DFT results

formula, space group, system, method, remark, E_surf [J/m^2]
LiAlTe2(102) surface, "I-42d, No. 122", -, r2SCAN+rVV10, -, 0.51
Cs2TeO4(102) surface, "Pnma, No. 62", -, r2SCAN+rVV10, -, 0.32
Hf4NiIr(321) surface, "I422, No. 97", -, r²SCAN, -, 2.09
MoN(10-10) surface, "P63/mmc, No. 194", -, r²SCAN, -, 2.22
PrCrSe3(103) surface, "Pnma, No. 62", -, r2SCAN+rVV10, -, 0.94
Sc5OsZn4(11-20) surface, "R-3m, No. 166", -, r²SCAN, -, 1.52
ScHf2NbCo8(11-26) surface, "R3m, No. 160", -, r²SCAN, -, 2.42
Zr3N2, R-3c, (11-26) surface, r2SCAN+rVV10, -, 2.45
Zr2Ge(312) surface, "I4/mcm, No. 140", -, r²SCAN, -, 1.99
Cu2CdSnTe3S, Cm, (100) surface, r2SCAN+rVV10, may be polar, 0.50
Mg4ZrPd15(001) surface, "P4/mmm, No. 123", -, r²SCAN, -, 1.51
Nb3Mo13(01-11) surface, "R-3m, No. 166", -, r²SCAN, -, 3.18